Computed values

| Compound | Method | Specific interfacial energy [J/m^2] |
|---|---|---|
| Zr on Si(110) | r2SCAN meta-GGA | -1.91 |
| Zr₂Rh/H-terminated diamond (001) contact | r2SCAN meta-GGA | 1.78 |
| HfRu/GaN (0001) contact | r2SCAN meta-GGA | 1.99 |
| TiSi2 on Si(001), with segregated Be | r2SCAN meta-GGA | 1.54 |
| La₅Si₃/Si (111) contact, with segregated O | r2SCAN meta-GGA | -1.60 |
| Sn/BP (110) contact | r2SCAN meta-GGA | 1.42 |
| Gd/GaSb (110) contact | r2SCAN meta-GGA | -3.02 |
| LaSi/Si (001) contact, with segregated S | r2SCAN meta-GGA | 0.17 |
| VPt₃/diamond (110) contact | r2SCAN meta-GGA | 4.18 |
| ScSn₂/3C-SiC (001) contact | r2SCAN meta-GGA | 1.42 |
| Nb₄N₅/AlP (001) contact | r2SCAN meta-GGA | 1.18 |
| Au₂Pb/ZnO (0001) contact | r2SCAN meta-GGA | 0.71 |
| Y/InAlP₂ (110) contact | r2SCAN meta-GGA | -2.89 |
| Hf2Ga on GaAs(001) | r2SCAN meta-GGA | 0.13 |
| RhPb₂/AlGaN₂ (0001̄) contact | r2SCAN meta-GGA | 1.18 |
| Mo₃Ga/Si (111) contact | r2SCAN meta-GGA | 0.85 |